Computed values

Sr(OH)<sub>2</sub>·H<sub>2</sub>O in Cm / r²SCAN+rVV10 / hole mass in the heaviest direction 15.56 mₑ / density-of-states mass of the holes 11.88 mₑ / holes' distance to the next band at their edge 0.20 eV / holes' least distance to the next band, among the states near their edge 0.01 eV
AgInS2 in Pna21 / r²SCAN / hole mass in the heaviest direction 1.90 mₑ / density-of-states mass of the holes 1.36 mₑ / holes' distance to the next band at their edge 0.07 eV / holes' least distance to the next band, among the states near their edge 0.00 eV
BeGa<sub>2</sub>S<sub>4</sub> (beryllium gallium sulfide) in I-4 / r²SCAN / hole mass in the heaviest direction 1.08 mₑ / density-of-states mass of the holes 2.66 mₑ / holes' distance to the next band at their edge 0.00 eV / holes' least distance to the next band, among the states near their edge 0.00 eV